Calculated properties

Task: estimate the rev-vdW-DF2//r2SCAN+rVV10 result for the etch step (*Si)GeH2(OH) + HCl(g) → *SiH + GeH2Cl(OH)(g) (HCl breaking the last Ge-Si back bond) on hydrogen-terminated silicon (111) with one Si-H bond per top-layer atom (1.15 nm² surface cell) (remark: r2SCAN+rVV10 missed its lab check on barriers).
Answer: intrinsic activation barrier (referenced to the adsorbed reactants) 1.61 eV, TS energy relative to isolated reactants 1.20 eV and ΔE‡_rev (adsorbed products → TS) 1.74 eV

Task: estimate the RPBE//rev-vdW-DF2 result for Mo₃Si(110), Si-terminated: cyclo[CCCHCHCHCH]* → CCHCHCHCHC*.
Answer: barrier height from the adsorbed reactant to the transition state 1.54 eV

Q: What does optB88-vdW//rev-vdW-DF2 give for Mo(NH₂)(CO)₃* on the Mo/N-terminated β-Mo₂N(001) surface (remark: the same calculation in rev-vdW-DF2 missed its lab check)?
A: The E_f [Mo(s)/CH₄(g)/H₂O(g)/NH₃(g)/H₂(g) references] is 2.32 eV.

Task: estimate the r2SCAN+rVV10 result for the band of the umbrella of CH3 bonded to C (mixed with the wag of CH2 bonded to C and N; 4 modes per cell) at the reacting site after the step N-H* + Hf(NEtMe)4 → N-Hf(NEtMe)3* + HNEtMe on β-Si₃N₄(0001) with surface densities of 6.0 nm⁻² for NH₂ and 6.0 nm⁻² for NH (cell area 1.5 nm²) (remark: the product may have lower forms).
Answer: weight of the assigned motion in the band 56 %

Q: What does LAK on r2SCAN geometries give for an O atom (bonded to 3 In and 1 Zn; 2.16 Å from the defect) at interstitial H (charge +1; as a hydroxyl; nearest metals Zn at 2.3 Å, Zn at 2.5 Å, Zn at 2.5 Å, In at 2.6 Å and In at 2.7 Å) in amorphous In-Ga-Zn-O (In:Ga:Zn = 3:1:2) (remark: such values missed their lab check; a learned potential made the glass; the sign means little, as η is near 1)?
A: The ¹⁷O quadrupolar coupling constant C_Q is -2.54 MHz.

Q: What does r2SCAN+rVV10 give for the reaction HfCp2Me2 → Hf(C5H5)2Me* + Me* (HfCp2Me2 = bis(cyclopentadienyl)dimethylhafnium) at a full inhibitor layer of pyridine (bound by pyridine → C5H4N* + ½ H2; 4.7 per nm²) on clean W(110) (1.48 nm² supercell) (remark: not checked against measurements; the reference layer relaxed to a lower form)?
A: The ΔE_rxn (separated reactants → adsorbed products) is 0.70 eV.

Task: estimate the r2SCAN with semicore states result for an O atom (bonded to 1 In and 2 Ga at 1.81 to 2.10 Å) in amorphous indium gallium oxide with an atomic In:Ga ratio of 3:1 (sample 2, generated by quenching, no defect introduced) (remark: such values missed their lab check; a learned potential made the glass).
Answer: ¹⁷O quadrupolar coupling constant C_Q 4.77 MHz

Q: What does RPBE give for N at the Σ7(321)[-111] symmetric tilt GB in fcc Rh (solute concentration per unit boundary area: 1.23 nm⁻²) (remark: the same calculation in r2SCAN missed its lab check)?
A: The minimum segregation energy over all sites, relative to the most stable bulk Rh site (negative if bound) is -0.85 eV.

Q: What does r2SCAN give for an O atom (bonded to 1 In, 1 Ga and 1 Zn; 3.66 Å from the defect) (the lower in coupling of 2 such) at interstitial H (charge +1; as a hydroxyl; nearest metals Ga at 2.5 Å, Zn at 2.5 Å, Zn at 2.7 Å, Ga at 2.7 Å and Ga at 2.8 Å) in amorphous InGaZnO₄ (remark: such values missed their lab check; a learned potential made the glass; includes a lasting rearrangement of the glass)?
A: The ¹⁷O quadrupolar coupling constant C_Q is 5.18 MHz and the asymmetry parameter of the nuclear quadrupole interaction is 0.73.

Q: What does HSE06 (partly with r2SCAN force constants) + T-matrix give for Mn on Si's site in 4H-SiC in P63mc (4H polytype, quasi-cubic (k) Si site, charge -2, 5 unpaired electrons) (remark: not checked against measurements; the defect's scattering is probably a little low; a weak resonance can come from the cell's size; leaves out scattering by the defect's spin or reorientation)?
A: The phonon-scattering resonance frequency f_res is 5.6 THz.

Q: What does HSE06 (relaxed in HSE06) give for O at an interstitial site in amorphous In-Ga-Zn oxide (In:Ga:Zn = 2:3:1 at. ratio) (at a site where it rests at charge 0 as a peroxide ion, with O bonded to Ga at 1.91 Å, In at 2.13 Å, and O bonded to Zn at 2.05 Å, In at 2.25 Å, In at 2.62 Å) (remark: a learned potential made the glass; not checked against measurements, and a related check on crystals missed; the RPA puts such levels lower in energy; one site in one model)?
A: The E_CBM - E(0/-2) is 1.08 eV.

Task: estimate the optB88-vdW//rev-vdW-DF2 result for CCCCC(ads) → CCC(ads) + C2(ads) on mixed-terminated (Al/Ni) NiAl(110) (remark: the same calculation in rev-vdW-DF2 missed its lab check).
Answer: barrier height from the adsorbed reactant to the transition state 1.17 eV

Task: estimate the r2SCAN result for Al-substituting Cl at the [001] symmetric tilt Σ5 (310) grain boundary in CsCl-type IrAl (solute coverage of one atom per 0.85 nm²) (remark: not checked against measurements).
Answer: solute-induced change in the work of separation per solute atom in the Rice-Wang model, solute staying where cleavage leaves it (negative = embrittling) -2.83 eV, areal change in separation energy caused by the solute, with no solute rearrangement to other sites on the fracture surface -0.53 J m⁻² and segregation energy at the free surface without solute redistribution after cleavage, zero at a substitutional site in bulk IrAl (negative = segregates) -5.64 eV

Q: What does transition-state theory on ωB97M-V//r2SCAN+rVV10 give for HfCl4 adsorbed on a full inhibitor layer of hexanethiol (bound by HexSH + OH* → C6H13S* + H2O; 4.2 per nm²) on a-HfO₂ with a surface OH coverage of 6.7 per nm² (A = 1.19 nm², P = 10 Pa) (remark: not checked against measurements; one patch of a glass that a learned potential made; the adsorbed precursor has a lower state, perhaps behind a barrier; with estimated vibrations)?
A: The log10(equilibrium coverage) of the molecularly adsorbed species at 250 °C, as a fraction of sites and with reactions neglected is -4.6.

Task: estimate the scalar-relativistic r2SCAN result for a pair of neutral Sr and Lu atoms in vacuum (lowest-energy electronic state found).
Answer: highest occupied orbital eigenvalue εH at 0.8 Å -3.60 eV, highest occupied orbital eigenvalue εH at 0.9 Å -3.41 eV, highest occupied orbital eigenvalue εH at 1 Å -4.05 eV, highest occupied orbital eigenvalue εH at 1.1 Å -4.04 eV, highest occupied orbital eigenvalue εH at 1.2 Å -3.03 eV and highest occupied orbital eigenvalue εH at 1.3 Å -3.17 eV

Task: estimate the CCSD(T)//PBE0-D3(BJ) result for the gas-phase reaction GeCl3(OEt) → GeCl2(OEt) + Cl.
Answer: bond dissociation enthalpy (BDE) at 298 K 382.4 kJ/mol

Task: estimate the RPBE ΔSCF on r2SCAN+rVV10 geometries result for a surface Ru atom (bonded to 6 Al and 4 Ru, and to Cl of the adsorbate; 0.1 Å above the adsorbate-free surface's top heavy atom; one of 4 alike) beside intact adsorbed Si2Cl6 on pristine RuAl(110) (θ = 1.00 nm⁻²) (remark: its lab check passed, but had no case like this; its calibration, in a metal, may not carry over; at best metastable, as a reacted form is lower).
Answer: Ru 3d5/2 binding energy (referenced to the Fermi level, calibrated to one measured line) 278.72 eV

Q: What does transition-state theory on r2SCAN+rVV10 give for MoCl5 adsorbed on a full inhibitor layer of aniline (bound by aniline + OH* → C6H6N* + H2O; 2.7 per nm²), less one molecule per cell, on native oxide of molybdenum, modeled as amorphous MoO₃ with 4.1 OH per nm² (1.46 nm² supercell) (remark: not checked against measurements; one patch of a glass that a learned potential made; with estimated vibrations)?
A: The Arrhenius Ea for molecular desorption at 400 °C is 1.72 eV, the log10 of the desorption prefactor of the molecularly adsorbed species in s⁻¹ at 400 °C is 17.4, the log10 of the molecular desorption rate constant in s⁻¹ at 250 °C is 0.7, the log10 of the molecular desorption rate constant in s⁻¹ at 400 °C is 4.5 and the log10 of the molecular desorption rate constant in s⁻¹ at 550 °C is 6.8.

Task: estimate the detailed balance with unit sticking on optB88-vdW//rev-vdW-DF2 result for surface-bound AlHCl₂ on aluminum-terminated Al₃Ti(110) (remark: the same calculation in rev-vdW-DF2 missed its lab check on binding energies).
Answer: log10 of the desorption rate constant in s⁻¹ at 200 °C -2.5, log10 of the desorption rate constant in s⁻¹ at 300 °C 0.9 and log10 of the desorption rate constant in s⁻¹ at 400 °C 3.2

Task: estimate the ωB97M-V//ωB97X-D3(BJ) result for gaseous Ni(PF3)2 (name: bis(trifluorophosphine)nickel) (remark: not checked against measurements).
Answer: EA (vertical) 0.52 eV

Q: What does rev-vdW-DF2 with HSE06 band edges give for W_Al in monoclinic Al₃YN₄ in Cm (alloy with ordered site occupancy, 2a crystallographic site with 4 adjacent nitrogen atoms, 1.96 Å away on average, μi set to the energy per atom of each pure element) (remark: not checked against measurements)?
A: The E_form (EF at midgap) is 3.12 eV and the thermodynamically stable charge state at EF = E_VBM + Eg/2 is 2 e.

Q: What does r2SCAN+rVV10 give for the etch step (*O)SiF3 + HF(g) + H2O(g) → *OH + H2O(g) + SiF4(g) (HF breaking the last Si-O back bond, with H2O as the proton's relay; once the site has reacted with 2 HF) on amorphous SiO₂ surface with 4.1 OH nm⁻² (initial bond lengths at one Si site: Si–F 1.56, 1.57, 1.57 Å, Si–O 1.60 Å, cell area 1.45 nm²) (remark: this method missed its lab check on barriers; a higher saddle may lie on the way; a lower path may exist; one patch of a glass that a learned potential made; one site of one small amorphous model; the saddle covers only a later part of the step; the saddle covers only part of the step; the surface is metastable, as it has a lower form)?
A: The ΔE‡ relative to the adsorbed state is 0.71 eV, the transition state energy with respect to the separated reactants is -0.52 eV, the barrier for the reverse step, starting from the adsorbed products is 0.40 eV and the effective barrier including desorption, defined as the largest rise from any state to a later state is 1.03 eV.

Q: What does RPBE//rev-vdW-DF2 give for adsorbed CO₂ on N/Ti-terminated TiN(100) (remark: the same calculation in rev-vdW-DF2 missed its lab check)?
A: The ΔE_ads (negative for stable adsorption) is -0.04 eV and the ΔEf (vs. H₂O(g), CH₄(g), H₂(g)) is 1.97 eV.

Task: estimate the rev-vdW-DF2 result for a substitutional Ni impurity at a lattice site 3.6 Å beneath the (100) surface of Cu (remark: this method missed its lab check on pure metals).
Answer: substitution energy relative to bulk Cu and ferromagnetic bulk Ni -0.02 eV and segregation energy E_seg with respect to the same type of site at a depth of 5.4 Å (negative if this site is favoured) 0.01 eV